Relaxed structures from a DFT study of these cases:
- tris(acetylacetonato)ruthenium adsorbed on a full inhibitor layer of (dimethylamino)trimethylsilane (bound by SiMe3(NMe2) → SiC5H14N* + ½ H2; 1.9 per nm²) on bare Ru(0001)
- the reaction Ru(acac)3 → C15H20O6Ru* + H* (by C-H scission; Ru(acac)3 = tris(acetylacetonato)ruthenium) at a full inhibitor layer of (dimethylamino)trimethylsilane (bound by SiMe3(NMe2) → SiC5H14N* + ½ H2; 1.9 per nm²) on bare Ru(0001)
- the reaction Ru(acac)3 → Ru(acac)2* + acac* (Ru(acac)3 = tris(acetylacetonato)ruthenium) at a full inhibitor layer of (dimethylamino)trimethylsilane (bound by SiMe3(NMe2) → SiC5H14N* + ½ H2; 1.9 per nm²) on bare Ru(0001)
- the reaction [C5H14NSi]* + Ru(acac)3 → acac* + [C5H14NSi]Ru(acac)2* (Ru(acac)3 = tris(acetylacetonato)ruthenium) at a full inhibitor layer of (dimethylamino)trimethylsilane (bound by SiMe3(NMe2) → SiC5H14N* + ½ H2; 1.9 per nm²) on bare Ru(0001)
- tris(acetylacetonato)ruthenium adsorbed on a full inhibitor layer of (dimethylamino)trimethylsilane (bound by SiMe3(NMe2) → SiC5H14N* + ½ H2; 1.9 per nm²), less one molecule per cell, on bare Ru(0001)
- the reaction Ru(acac)3 → Ru(acac)2* + acac* (Ru(acac)3 = tris(acetylacetonato)ruthenium) at a full inhibitor layer of (dimethylamino)trimethylsilane (bound by SiMe3(NMe2) → SiC5H14N* + ½ H2; 1.9 per nm²), less one molecule per cell, on bare Ru(0001)

They can include metastable forms and reference structures, such as a clean host or a free molecule. Learned potentials proposed many of the starting structures, and made any amorphous part.

A slab (C30H63N3O6Ru101Si3, net moment 0.7 μB), relaxed in r2SCAN+rVV10 with the first 50 atoms held:
206
Lattice="13.485 0 0 -6.7425 11.6784 0 0 0 32.5" pbc="T T F"
Ru 0 1.557 6
Ru 2.697 1.557 6
Ru 5.394 1.557 6
Ru 8.091 1.557 6
Ru 10.788 1.557 6
Ru -1.349 3.893 6
Ru 1.348 3.893 6
Ru 4.045 3.893 6
Ru 6.742 3.893 6
Ru 9.439 3.893 6
Ru -2.697 6.229 6
Ru 0 6.229 6
Ru 2.697 6.229 6
Ru 5.394 6.229 6
Ru 8.091 6.229 6
Ru -4.046 8.564 6
Ru -1.349 8.564 6
Ru 1.348 8.564 6
Ru 4.045 8.564 6
Ru 6.742 8.564 6
Ru -5.394 10.9 6
Ru -2.697 10.9 6
Ru 0 10.9 6
Ru 2.697 10.9 6
Ru 5.394 10.9 6
Ru 1.348 0.779 8.126
Ru 4.045 0.779 8.126
Ru 6.742 0.779 8.126
Ru 9.439 0.779 8.126
Ru 12.136 0.779 8.126
Ru 0 3.114 8.126
Ru 2.697 3.114 8.126
Ru 5.394 3.114 8.126
Ru 8.091 3.114 8.126
Ru 10.788 3.114 8.126
Ru -1.349 5.45 8.126
Ru 1.348 5.45 8.126
Ru 4.045 5.45 8.126
Ru 6.742 5.45 8.126
Ru 9.439 5.45 8.126
Ru -2.697 7.786 8.126
Ru 0 7.786 8.126
Ru 2.697 7.786 8.126
Ru 5.394 7.786 8.126
Ru 8.091 7.786 8.126
Ru -4.046 10.121 8.126
Ru -1.349 10.121 8.126
Ru 1.348 10.121 8.126
Ru 4.045 10.121 8.126
Ru 6.742 10.121 8.126
Ru 0.003 1.568 10.249
Ru 2.695 1.563 10.247
Ru 4.052 3.903 10.249
Ru 0.003 6.219 10.248
Ru 8.078 6.229 10.249
Ru 0.01 10.891 10.248
Ru 5.397 1.563 10.253
Ru 8.091 1.561 10.251
Ru 10.785 1.552 10.251
Ru -1.336 3.892 10.255
Ru 1.344 3.889 10.259
Ru 6.739 3.902 10.253
Ru 9.443 3.89 10.251
Ru -2.692 6.222 10.253
Ru 2.697 6.229 10.259
Ru 5.4 6.225 10.265
Ru -4.059 8.556 10.253
Ru -1.342 8.561 10.252
Ru 1.348 8.571 10.265
Ru 4.035 8.565 10.25
Ru 6.738 8.562 10.251
Ru -5.397 10.914 10.257
Ru -2.684 10.893 10.25
Ru 2.689 10.89 10.259
Ru 5.386 10.899 10.254
Ru 1.338 0.751 12.331
Ru 4.059 0.795 12.281
Ru 6.733 0.817 12.277
Ru 9.463 0.793 12.291
Ru 12.105 0.753 12.277
Ru 2.731 3.128 12.307
Ru 5.395 3.092 12.286
Ru 8.1 3.085 12.29
Ru 10.767 3.12 12.291
Ru 9.477 5.43 12.272
Ru -1.369 5.454 12.285
Ru 1.376 5.464 12.291
Ru 4.013 5.46 12.292
Ru -2.691 7.765 12.283
Ru 0.005 7.75 12.315
Ru 2.703 7.757 12.293
Ru 5.372 7.8 12.321
Ru 8.134 7.783 12.331
Ru -4.045 10.125 12.278
Ru -1.377 10.145 12.327
Ru 4.056 10.136 12.292
Ru 6.728 10.126 12.285
Ru -0.009 3.108 12.39
Ru 6.761 5.432 12.388
Ru 1.341 10.141 12.396
C 1.242 0.321 14.426
H 0.247 7.323 14.419
H 4.953 7.753 14.404
C 8.625 7.824 14.422
C -1.751 10.406 14.418
H 3.002 3.506 14.489
H 11.266 3.144 14.645
H 7.832 3.455 14.625
H 9.078 0.439 14.691
N -0.098 3.042 14.663
N 6.882 5.354 14.658
H -3.896 7.358 14.685
N 1.271 10.284 14.669
H -6.347 11.359 14.721
H -1.885 11.457 14.719
H 7.308 0.613 14.77
H 11.928 1.501 14.841
H 5.483 3.788 14.845
H 8.942 4.836 14.797
H -0.771 5.031 14.844
H -4.823 8.863 14.785
H -2.644 9.857 14.761
H -4.579 11.494 14.758
H 0.994 4.855 14.859
H 4.77 5.411 14.861
H 2.384 8.496 14.908
H 3.35 9.983 14.903
C 8.157 0.005 15.112
C -1.415 2.553 15.115
C 7.962 4.446 15.094
H 5.924 9.094 15.074
C 0.057 4.408 15.204
C 5.621 4.815 15.204
C 5.668 8.04 15.21
C 2.41 9.534 15.249
Si 1.179 1.925 15.338
Si 7.223 7.024 15.321
H -1.301 7.405 15.279
C -0.281 7.798 15.273
Si -0.317 9.661 15.311
H 3.631 2.129 15.4
C 2.804 2.843 15.353
H 5.079 7.983 16.128
H 8.222 0.059 16.206
H -1.51 2.654 16.203
H 2.86 3.491 16.234
H 7.945 4.307 16.183
H 0.239 7.417 16.158
H 0.036 4.407 16.304
H 5.633 4.801 16.305
H 3.093 6.715 16.272
H 2.406 9.564 16.345
H 10.022 1.527 16.721
H -4.994 10.361 16.678
C 0.727 1.661 17.143
C 7.613 6.742 17.141
C -0.398 10.113 17.138
H -0.115 0.978 17.285
C 2.891 6.489 17.322
H 8.663 6.486 17.305
H -0.59 11.176 17.303
H 2.945 5.413 17.474
H 1.87 6.821 17.531
H 6.996 5.96 17.59
H -1.236 9.56 17.576
H 1.588 1.217 17.65
H 0.501 2.593 17.669
H 7.385 7.66 17.687
H -4.376 9.046 17.666
H 0.503 9.844 17.698
C -4.687 10.093 17.691
C 9.771 1.663 17.773
H 8.768 2.08 17.86
O 3.881 8.496 18.042
H -3.834 10.703 17.985
H 10.483 2.382 18.189
C 3.835 7.233 18.227
O 6.525 9.773 18.196
O 4.218 11.371 18.227
C 9.914 0.362 18.514
C -5.855 10.266 18.623
H 4.445 5.44 19.175
C 4.561 6.516 19.184
Ru 4.841 9.767 19.294
C 8.938 0.006 19.451
H 8.083 0.663 19.535
C -5.665 10.945 19.826
H -4.661 11.292 20.03
C 5.395 7.047 20.175
C 2.212 10.563 20.294
O 5.58 8.287 20.411
O 3.149 9.71 20.383
O 5.595 11.022 20.661
H 7.224 6.197 20.842
C 6.829 11.309 20.75
H 0.544 9.372 20.859
H 5.847 5.085 20.966
C 6.159 6.122 21.078
C 1.032 10.294 21.184
H 0.306 11.103 21.163
C 0.456 0.452 21.953
H 1.512 0.715 21.965
H -0.145 1.362 21.971
H 6.036 6.436 22.115
H 1.375 10.132 22.206
H -6.528 11.569 22.858

A slab (C30H63N3O6Ru101Si3, net moment 0.8 μB), relaxed in r2SCAN+rVV10 with the first 50 atoms held:
206
Lattice="13.485 0 0 -6.7425 11.6784 0 0 0 32.5" pbc="T T F"
Ru 0 1.557 6
Ru 2.697 1.557 6
Ru 5.394 1.557 6
Ru 8.091 1.557 6
Ru 10.788 1.557 6
Ru -1.349 3.893 6
Ru 1.348 3.893 6
Ru 4.045 3.893 6
Ru 6.742 3.893 6
Ru 9.439 3.893 6
Ru -2.697 6.229 6
Ru 0 6.229 6
Ru 2.697 6.229 6
Ru 5.394 6.229 6
Ru 8.091 6.229 6
Ru -4.046 8.564 6
Ru -1.349 8.564 6
Ru 1.348 8.564 6
Ru 4.045 8.564 6
Ru 6.742 8.564 6
Ru -5.394 10.9 6
Ru -2.697 10.9 6
Ru 0 10.9 6
Ru 2.697 10.9 6
Ru 5.394 10.9 6
Ru 1.348 0.779 8.126
Ru 4.045 0.779 8.126
Ru 6.742 0.779 8.126
Ru 9.439 0.779 8.126
Ru 12.136 0.779 8.126
Ru 0 3.114 8.126
Ru 2.697 3.114 8.126
Ru 5.394 3.114 8.126
Ru 8.091 3.114 8.126
Ru 10.788 3.114 8.126
Ru -1.349 5.45 8.126
Ru 1.348 5.45 8.126
Ru 4.045 5.45 8.126
Ru 6.742 5.45 8.126
Ru 9.439 5.45 8.126
Ru -2.697 7.786 8.126
Ru 0 7.786 8.126
Ru 2.697 7.786 8.126
Ru 5.394 7.786 8.126
Ru 8.091 7.786 8.126
Ru -4.046 10.121 8.126
Ru -1.349 10.121 8.126
Ru 1.348 10.121 8.126
Ru 4.045 10.121 8.126
Ru 6.742 10.121 8.126
Ru 2.694 1.566 10.237
Ru 5.397 1.569 10.244
Ru 4.046 3.893 10.25
Ru -2.687 6.22 10.246
Ru -1.338 8.56 10.239
Ru 6.734 8.559 10.24
Ru 0.007 10.887 10.249
Ru 5.384 10.896 10.246
Ru 0.008 1.568 10.252
Ru 8.096 1.558 10.25
Ru 10.784 1.559 10.254
Ru -1.338 3.888 10.254
Ru 1.348 3.886 10.262
Ru 6.741 3.902 10.255
Ru 9.441 3.888 10.25
Ru -0.001 6.227 10.25
Ru 2.698 6.227 10.259
Ru 5.403 6.232 10.263
Ru 8.077 6.229 10.251
Ru -4.058 8.569 10.253
Ru 1.343 8.569 10.26
Ru 4.044 8.566 10.251
Ru -5.383 10.909 10.253
Ru -2.697 10.885 10.252
Ru 2.689 10.894 10.254
Ru 12.133 0.749 12.298
Ru 1.307 0.757 12.338
Ru 4.039 0.768 12.298
Ru 6.72 0.8 12.295
Ru 9.449 0.804 12.294
Ru 2.721 3.12 12.294
Ru 5.36 3.13 12.286
Ru 8.112 3.092 12.293
Ru 10.762 3.109 12.293
Ru 4.027 5.445 12.297
Ru -1.316 5.467 12.287
Ru 1.358 5.471 12.295
Ru 9.472 5.457 12.295
Ru -2.696 7.798 12.3
Ru -0.005 7.76 12.294
Ru 2.713 7.768 12.296
Ru 5.375 7.803 12.295
Ru 8.138 7.757 12.335
Ru -4.047 10.119 12.299
Ru 4.05 10.089 12.287
Ru 6.758 10.115 12.299
Ru -1.349 10.169 12.335
Ru 0.007 3.151 12.412
Ru 6.712 5.432 12.412
Ru 1.375 10.098 12.407
C 0.056 0.254 14.045
C 9.207 6.921 14.039
C -1.175 11.524 14.027
H 12.407 0.488 14.168
H 6.338 0.711 14.154
H 9.58 5.826 14.161
H 4.651 0.297 14.465
H -3.434 7.495 14.477
H 6.859 10.915 14.486
N 0.002 3.125 14.736
N 6.77 5.41 14.737
N 1.336 10.128 14.707
H 6.649 3.307 14.819
H 8.305 3.936 14.848
H -1.745 4.305 14.827
H 3.247 11.023 14.808
H 8.643 0.5 14.863
H 3.073 2.081 14.904
H 11.437 2.559 14.856
H -1.121 8.012 14.928
H 1.257 8.016 14.949
H 6.043 8.523 14.865
H 2.885 8.714 14.92
H 1.854 4.147 14.955
H 4.792 4.716 14.998
H 0.42 5.183 14.963
H 4.951 6.477 14.958
C -1.38 3.348 15.218
C 7.286 4.107 15.212
C 2.239 11.194 15.205
Si 0.641 1.512 15.296
C 0.822 4.22 15.302
C 5.417 5.559 15.317
Si 7.819 6.795 15.284
C 1.858 8.865 15.278
Si -0.373 10.393 15.278
C 6.797 8.311 15.63
H 7.483 9.165 15.626
C 2.465 1.612 15.682
C -1.214 8.782 15.699
H 2.826 0.584 15.803
H -2.282 8.994 15.824
H -1.417 3.376 16.315
H 7.281 4.055 16.309
H 3.098 6.757 16.284
H 2.296 11.174 16.299
H 0.798 4.197 16.402
H 5.461 5.574 16.417
H 1.89 8.914 16.374
H 2.621 2.134 16.632
H 6.32 8.272 16.614
H -0.833 8.395 16.649
H 6.824 0.663 16.806
H 12.267 0.847 16.871
C -0.16 1.102 16.938
H 9.839 1.603 16.902
H 9.244 5.435 16.85
C 8.6 6.315 16.926
C -0.306 11.324 16.908
H 0.34 0.22 17.346
H 3.06 5.332 17.345
C 2.838 6.397 17.28
H 9.228 7.149 17.254
H -1.325 11.399 17.301
H 1.76 6.536 17.401
H -5.22 9.781 17.61
H -0.043 1.898 17.68
H 7.858 6.139 17.71
H 0.299 10.812 17.662
C 9.75 1.811 17.97
H 8.889 2.454 18.144
O 3.467 8.45 18.244
H 10.657 2.347 18.266
C 3.552 7.186 18.345
O 3.826 11.341 18.461
C 9.666 0.527 18.749
C -5.122 9.756 18.696
O 6.027 9.565 18.822
H -4.866 8.729 18.971
H -4.313 10.414 19.008
H 4.213 5.406 19.295
C 7.054 10.122 19.341
C 4.194 6.485 19.379
Ru 4.198 9.745 19.632
C 8.651 0.366 19.69
H 7.945 1.18 19.789
C 1.65 10.887 20.446
C 7.066 10.994 20.435
O 2.369 9.843 20.467
C 4.71 7.03 20.558
H -0.362 10.243 20.722
H -5.455 11.393 20.718
O 4.705 8.266 20.878
O 4.767 11.016 21.06
C 5.973 11.396 21.214
H 5.283 5.079 21.298
C 0.394 10.815 21.268
H 6.729 0.124 21.477
C 5.297 6.123 21.602
H 6.326 6.428 21.805
H 12.31 1.559 22.204
H 0.596 10.287 22.199
C 12.927 0.671 22.355
H 0.482 0.97 22.458
H 4.741 6.237 22.534
H 12.59 0.203 23.282

A slab (C15H42N3Ru100Si3), relaxed in r2SCAN+rVV10 with the first 50 atoms held:
163
Lattice="13.485 0 0 -6.7425 11.6784 0 0 0 25" pbc="T T F"
Ru 0 1.557 6
Ru 2.697 1.557 6
Ru 5.394 1.557 6
Ru 8.091 1.557 6
Ru 10.788 1.557 6
Ru -1.349 3.893 6
Ru 1.348 3.893 6
Ru 4.045 3.893 6
Ru 6.742 3.893 6
Ru 9.439 3.893 6
Ru -2.697 6.229 6
Ru 0 6.229 6
Ru 2.697 6.229 6
Ru 5.394 6.229 6
Ru 8.091 6.229 6
Ru -4.046 8.564 6
Ru -1.349 8.564 6
Ru 1.348 8.564 6
Ru 4.045 8.564 6
Ru 6.742 8.564 6
Ru -5.394 10.9 6
Ru -2.697 10.9 6
Ru 0 10.9 6
Ru 2.697 10.9 6
Ru 5.394 10.9 6
Ru 1.348 0.779 8.126
Ru 4.045 0.779 8.126
Ru 6.742 0.779 8.126
Ru 9.439 0.779 8.126
Ru 12.136 0.779 8.126
Ru 0 3.114 8.126
Ru 2.697 3.114 8.126
Ru 5.394 3.114 8.126
Ru 8.091 3.114 8.126
Ru 10.788 3.114 8.126
Ru -1.349 5.45 8.126
Ru 1.348 5.45 8.126
Ru 4.045 5.45 8.126
Ru 6.742 5.45 8.126
Ru 9.439 5.45 8.126
Ru -2.697 7.786 8.126
Ru 0 7.786 8.126
Ru 2.697 7.786 8.126
Ru 5.394 7.786 8.126
Ru 8.091 7.786 8.126
Ru -4.046 10.121 8.126
Ru -1.349 10.121 8.126
Ru 1.348 10.121 8.126
Ru 4.045 10.121 8.126
Ru 6.742 10.121 8.126
Ru 2.695 1.565 10.239
Ru 5.398 1.569 10.245
Ru 4.046 3.892 10.249
Ru -2.688 6.22 10.246
Ru -0.001 6.228 10.25
Ru -1.339 8.561 10.24
Ru 4.045 8.566 10.249
Ru 6.735 8.559 10.24
Ru 5.384 10.896 10.245
Ru 0.008 1.568 10.252
Ru 8.095 1.559 10.25
Ru 10.783 1.559 10.252
Ru -1.338 3.887 10.254
Ru 1.348 3.885 10.261
Ru 6.742 3.903 10.255
Ru 9.44 3.888 10.251
Ru 2.697 6.227 10.257
Ru 5.402 6.232 10.261
Ru 8.078 6.23 10.252
Ru -4.058 8.57 10.252
Ru 1.342 8.569 10.261
Ru -5.382 10.909 10.252
Ru -2.696 10.885 10.253
Ru 0.006 10.887 10.252
Ru 2.688 10.894 10.255
Ru 12.131 0.75 12.297
Ru 1.307 0.757 12.339
Ru 4.037 0.77 12.297
Ru 6.724 0.798 12.298
Ru 9.448 0.805 12.293
Ru 2.722 3.119 12.294
Ru 5.361 3.129 12.286
Ru 8.112 3.092 12.293
Ru 10.761 3.108 12.293
Ru 4.026 5.442 12.294
Ru -1.317 5.467 12.287
Ru 1.356 5.472 12.294
Ru 9.469 5.456 12.296
Ru -2.696 7.798 12.3
Ru -0.005 7.761 12.295
Ru 2.715 7.767 12.293
Ru 5.373 7.804 12.294
Ru 8.136 7.758 12.338
Ru -4.045 10.12 12.299
Ru 4.05 10.088 12.286
Ru 6.758 10.112 12.299
Ru -1.346 10.169 12.34
Ru 0.007 3.149 12.41
Ru 6.709 5.438 12.41
Ru 1.381 10.094 12.412
C 0.051 0.248 14.043
C 9.204 6.922 14.042
C -1.152 11.513 14.042
H 12.399 0.475 14.16
H 6.357 0.705 14.16
H 9.574 5.824 14.161
H 4.674 0.286 14.478
H -3.431 7.492 14.476
H 6.861 10.906 14.478
N 0.006 3.122 14.75
N 6.735 5.449 14.749
N 1.358 10.105 14.749
H 6.555 3.35 14.829
H -1.724 4.325 14.829
H 3.273 10.981 14.836
H 8.685 0.471 14.868
H 3.056 2.044 14.934
H 11.433 2.586 14.865
H 8.226 3.933 14.864
H 4.734 4.814 14.948
H 0.454 5.173 14.945
H -1.113 8.015 14.941
H 6.146 8.63 14.935
H 2.898 8.678 14.942
H 1.873 4.117 14.957
H 4.941 6.57 14.957
H 1.27 7.99 14.953
C -1.374 3.366 15.228
C 7.212 4.132 15.227
C 2.268 11.168 15.231
Si 0.626 1.501 15.296
C 0.843 4.211 15.302
C 5.374 5.631 15.303
Si 7.83 6.796 15.295
C 1.873 8.83 15.299
Si -0.355 10.387 15.295
C 2.443 1.576 15.709
C 6.858 8.333 15.709
C -1.208 8.783 15.714
H 2.795 0.544 15.822
H -2.276 9.001 15.824
H 7.576 9.152 15.82
H -1.414 3.403 16.324
H 7.202 4.079 16.324
H 2.314 11.183 16.328
H 0.817 4.208 16.402
H 5.392 5.612 16.404
H 1.883 8.853 16.4
H 2.603 2.092 16.661
H 6.332 8.214 16.662
H -0.844 8.387 16.667
H 6.852 0.662 16.812
H 12.197 0.913 16.82
H 9.297 5.432 16.817
C -0.214 1.082 16.928
C 8.614 6.277 16.927
C -0.291 11.33 16.923
H 0.226 0.155 17.308
H 9.198 7.121 17.307
H -1.314 11.425 17.302
H -0.065 1.849 17.693
H 7.876 6.023 17.693
H 0.292 10.815 17.692

A slab (C15H42N3Ru100Si3), relaxed in r2SCAN+rVV10 with the first 50 atoms held:
163
Lattice="13.485 0 0 -6.7425 11.6784 0 0 0 25" pbc="T T F"
Ru 0 1.557 6
Ru 2.697 1.557 6
Ru 5.394 1.557 6
Ru 8.091 1.557 6
Ru 10.788 1.557 6
Ru -1.349 3.893 6
Ru 1.348 3.893 6
Ru 4.045 3.893 6
Ru 6.742 3.893 6
Ru 9.439 3.893 6
Ru -2.697 6.229 6
Ru 0 6.229 6
Ru 2.697 6.229 6
Ru 5.394 6.229 6
Ru 8.091 6.229 6
Ru -4.046 8.564 6
Ru -1.349 8.564 6
Ru 1.348 8.564 6
Ru 4.045 8.564 6
Ru 6.742 8.564 6
Ru -5.394 10.9 6
Ru -2.697 10.9 6
Ru 0 10.9 6
Ru 2.697 10.9 6
Ru 5.394 10.9 6
Ru 1.348 0.779 8.126
Ru 4.045 0.779 8.126
Ru 6.742 0.779 8.126
Ru 9.439 0.779 8.126
Ru 12.136 0.779 8.126
Ru 0 3.114 8.126
Ru 2.697 3.114 8.126
Ru 5.394 3.114 8.126
Ru 8.091 3.114 8.126
Ru 10.788 3.114 8.126
Ru -1.349 5.45 8.126
Ru 1.348 5.45 8.126
Ru 4.045 5.45 8.126
Ru 6.742 5.45 8.126
Ru 9.439 5.45 8.126
Ru -2.697 7.786 8.126
Ru 0 7.786 8.126
Ru 2.697 7.786 8.126
Ru 5.394 7.786 8.126
Ru 8.091 7.786 8.126
Ru -4.046 10.121 8.126
Ru -1.349 10.121 8.126
Ru 1.348 10.121 8.126
Ru 4.045 10.121 8.126
Ru 6.742 10.121 8.126
Ru 0.004 1.557 10.248
Ru 2.69 1.557 10.24
Ru 5.399 1.557 10.249
Ru 4.045 3.893 10.24
Ru 6.74 3.901 10.25
Ru 0.006 6.227 10.245
Ru -1.329 8.559 10.227
Ru 6.737 8.57 10.237
Ru -5.395 10.915 10.222
Ru 8.094 1.554 10.252
Ru 10.787 1.562 10.255
Ru -1.35 3.893 10.252
Ru 1.348 3.893 10.251
Ru 9.444 3.895 10.264
Ru -2.689 6.222 10.253
Ru 2.696 6.223 10.254
Ru 5.404 6.228 10.263
Ru 8.071 6.229 10.261
Ru -4.056 8.561 10.257
Ru 1.354 8.564 10.255
Ru 4.041 8.561 10.251
Ru -2.695 10.904 10.252
Ru 0.015 10.898 10.262
Ru 2.696 10.899 10.257
Ru 5.393 10.901 10.268
Ru 4.079 0.801 12.288
Ru 6.725 0.799 12.289
Ru 9.468 0.803 12.294
Ru 12.098 0.789 12.301
Ru 0.008 3.123 12.32
Ru 2.696 3.11 12.29
Ru 5.366 3.079 12.275
Ru 8.11 3.08 12.289
Ru 10.791 3.115 12.306
Ru -1.331 5.414 12.295
Ru 1.348 5.445 12.295
Ru 4.014 5.448 12.291
Ru 9.451 5.47 12.322
Ru 8.121 7.728 12.335
Ru -2.659 7.801 12.276
Ru -0.006 7.798 12.348
Ru 2.722 7.754 12.289
Ru 5.377 7.8 12.298
Ru -4.059 10.14 12.304
Ru -1.347 10.118 12.307
Ru 4.067 10.114 12.291
Ru 6.751 10.132 12.325
Ru 1.363 0.77 12.367
Ru 6.698 5.395 12.403
Ru 1.399 10.131 12.394
C -5.344 11.043 13.991
C -1.024 8.651 14.066
C 8.86 6.955 14.203
H -1.403 9.741 14.189
H -4.452 10.315 14.174
H 7.218 10.395 14.223
H 9.405 5.951 14.274
H -0.121 2.963 14.494
H -1.844 8.057 14.512
H 6.997 3.052 14.662
N 6.649 5.136 14.71
H -3.911 7.644 14.675
H 5.386 8.006 14.674
N 1.424 10.148 14.727
H 8.278 0.575 14.807
H 11.982 0.906 14.765
H 8.468 4.032 14.848
H 2.136 7.002 14.836
H 4.875 4.005 14.881
H 4.622 5.758 14.858
H 3.25 9.083 14.92
H 3.407 10.846 14.879
H -0.115 11.613 14.859
H 3.221 2.118 15.005
C 7.418 3.947 15.142
C 5.276 4.963 15.228
C 0.909 11.449 15.21
Si 7.417 6.649 15.326
Si 0.385 8.763 15.283
C 2.798 10.016 15.257
H 4.001 0.611 15.444
C 0.246 2.795 15.544
C 6.081 7.935 15.523
Si 1.568 0.346 15.612
H 1.247 3.22 15.608
C 1.406 7.238 15.616
H 6.53 8.923 15.639
C 3.174 1.282 15.707
H 0.727 6.38 15.666
C 12.38 0.845 15.804
N 0.224 1.405 15.901
H 5.628 11.472 16.1
H -0.438 3.373 16.179
H 7.36 3.814 16.23
H 5.264 4.967 16.329
H 0.929 11.502 16.307
H 11.675 1.394 16.442
H 5.492 7.723 16.423
H 2.804 10.05 16.357
H 1.92 7.325 16.579
H 3.344 1.651 16.723
H -4.422 9.966 16.783
H -1.055 10.056 16.894
C -0.349 9.225 16.954
C -5.155 10.752 16.996
H 8.91 5.66 17.089
C 8.053 6.337 17.07
H 7.365 10.266 17.15
H -0.894 8.358 17.34
H 8.379 7.291 17.496
H 7.284 5.935 17.736
H 0.414 9.48 17.695
H -4.873 11.226 17.939
